Simulation summary

Formula, Symmetry, Method, Density of states within about 0.2 eV of the Fermi energy [states/eV per atom]
Pt7AlGe2, I4/mmm, DFT-LDA, 0.434